Computed values

rhombohedral TeSeO6 (R32, no. 155), (2+2) SL | r2SCAN meta-GGA | effective mass of electrons 0.52 m0
GaAlTeS2 (Cmc21) | DFT-LDA (remark: doubtful) | effective mass of electrons 0.30 m0
monoclinic Al2Ge2O7 (C2/m, no. 12) | DFT (PBEsol) | effective mass of electrons 0.34 m0
monoclinic Cu2HgSiS4 (Pc, no. 7) | DFT (PBEsol) | effective mass of electrons 0.14 m0